Calculated properties

[DFT-r2SCAN] TaAg2Pt2 (Cm): bulk modulus = 189 GPa